Eu2BiVO6 in Cmc21 was studied in r2SCAN meta-GGA, where its first-neighbor distance r(V–O) equals 1.74 Å, its first-neighbor distance r(Bi–O) equals 2.22 Å and its first-neighbor distance r(Eu–O) equals 2.42 Å.
the manganese ruthenium silicide MnRu3Si2 in P4/mmm was studied in r2SCAN meta-GGA, where its first-neighbor distance r(Ru–Si) equals 2.47 Å and its first-neighbor distance r(Mn–Ru) equals 2.63 Å.